{"compound": "O_i defect in amorphous In-Ga-Zn oxide, cation ratio In:Ga:Zn = 5:1:6", "system": "at a site where it rests at charge 0 as a peroxide ion, with O bonded to Zn at 2.00 Å, In at 2.18 Å, and O bonded to Zn at 2.05 Å, In at 2.20 Å, In at 2.34 Å, Fermi level at the conduction band minimum, against ½O2", "method": "HSE06", "remark": "a learned potential made the glass; not checked against measurements, and a related check on crystals missed; one site in one model; includes a lasting rearrangement of the glass", "defect formation energy, q = -2 [eV]": -0.72}
{"compound": "sapphire (Al2O3)", "system": "vacancy-magnesium pair (VAl–MgAl), charge -1, spin 1/2, about C1 symmetry, nucleus: Al with 6 O at 1.82 to 1.99 Å, 1.92 Å from the atom with the most spin", "method": "HSE06", "remark": "the ground state is unsure", "aluminum-27 nuclear quadrupole coupling eQV_zz/h [MHz]": 3.28, "η_Q": 0.53, "∫(ρ↑ − ρ↓) dV over the atom's Voronoi cell [electrons]": -0.006, "s-projected spin magnetization within the atom's PAW sphere [electrons]": -0.003, "integrated p spin density inside the atomic PAW sphere [electrons]": -0.004, "d-orbital spin population in the atom's PAW sphere [electrons]": -0.001}
{"compound": "hcp Ru(0001) / 15.8 O atoms nm⁻² / hcp Ru(0001)", "system": "listed from the bottom up, close-packed rows parallel", "method": "r2SCAN", "remark": "an idealized interface", "oxygen net Bader charge per unit area [e/nm²]": -14.9}
{"compound": "monoclinic (P21/c) ZrO2 with Al on 18.8% of the cation sites and compensating vacancies on 4.69% of the O sites", "system": "stress-free, one quasi-random Zr26Al6O61 cell", "method": "r2SCAN", "remark": "not checked against measurements", "calculated band gap (counting any defect levels) [eV]": 4.13}
{"compound": "Re3N", "space_group": "P-6m2", "method": "r2SCAN + SOC", "remark": "not checked against measurements", "resistivity–mean free path product for transport along a, constant-λ approximation [×10⁻¹⁶ Ω m²]": 10.5, "c-axis ρ₀λ figure of merit in the constant-mean-free-path approximation [×10⁻¹⁶ Ω m²]": 6.39, "directionally averaged resistivity–mean free path product, constant-λ approximation [×10⁻¹⁶ Ω m²]": 8.63}
{"compound": "β-Si3N4(0001) terminated with 6.0 NH2/nm² and 6.0 NH/nm²", "system": "etch step (*N)2(*NH)Si(NH2) + HF(g) + NH3(g) → (*N)2SiF(NH2)···*NH2 + NH3(g) (HF adding across the Si-N back bond (to *NH), with NH3 as the proton's relay), 1.50 nm² cell", "method": "HSE06-D3(BJ)//r2SCAN+rVV10", "remark": "not checked against measurements", "total binding energy of the two co-adsorbed molecules before reaction (negative if bound) [eV]": -1.19, "net reaction energy including product desorption, relative to the separated reactants [eV]": 0.38, "energy change from the separated reactants to the products as adsorbed, desorption not included [eV]": 0.06, "product desorption energy [eV]": 0.32}
{"compound": "isolated neutral Sr–Hg diatomic system", "system": "lowest electronic state found, head-on collision, by centre-of-mass energy", "method": "scalar-relativistic PBE0", "remark": "not checked against measurements", "minimum internuclear distance at a collision energy of 1 eV [angstrom]": 2.662, "minimum internuclear distance at a collision energy of 3 eV [angstrom]": 2.307, "minimum internuclear distance at a collision energy of 10 eV [angstrom]": 1.888, "minimum internuclear distance at a collision energy of 30 eV [angstrom]": 1.549, "minimum internuclear distance at a collision energy of 100 eV [angstrom]": 1.228, "minimum internuclear distance at a collision energy of 300 eV [angstrom]": 0.972}
{"compound": "bare (111) face of copper", "system": "reaction Hf(NMe2)4 → Hf(NMe2)3* + NMe2* (Hf(NMe2)4 = tetrakis(dimethylamido)hafnium) at a full inhibitor layer of ethanol (bound by EtOH → C2H5O* + ½ H2; 4.7 per nm²), 1.48 nm² cell, gas at 10 Pa", "method": "transition-state theory on rev-vdW-DF2//r2SCAN+rVV10", "remark": "not checked against measurements; a product has no bond to the surface, and might desorb; from a constrained structure, not a true saddle; includes a rearrangement of the surface; the inhibitors move aside, over an unknown barrier; the product can fall back, so it assumes a further step that takes 1 s; with estimated vibrations", "log10 of net reaction events per site per second at 150 °C, disregarding competing reactions": -16.8, "log10 of net reaction events per site per second at 250 °C, disregarding competing reactions": -14.7, "log10 of net reaction events per site per second at 350 °C, disregarding competing reactions": -13.3}